Simulation summary

1. α-cristobalite SiO₂(101) surface with 4.9 single silanol groups per nm², O atom (in Cl3H3HfO4Ta; bonded to Ta and Hf; accepting an H bond from O) of the adsorbed product of the step Ta-O-H* + HfCl4 → Ta-O-HfCl3* + HCl (earlier: TaCl5 binds at O-H and loses Cl as HCl, then H2O replaces the grafted group's Cl with OH, releasing HCl (four times)), adsorbate coverage of 0.61 per nm²: r2SCAN+rVV10 (remark: the product may have lower forms) bond length O-Ta 1.91 Å, bond length O-Hf 2.00 Å, hydrogen-bond length from H to its acceptor (accepted from O) 1.86 Å, height above the adsorbate-free surface's top heavy atom 1.4 Å
2. 2H-MoS2 (P63/mmc), O on S's site next to Ta on Mo's site, 2H polytype, at the measured lattice, charge -1, Cs symmetry: DFT-PBEsol bond length O-Ta (at the defect) 2.059 Å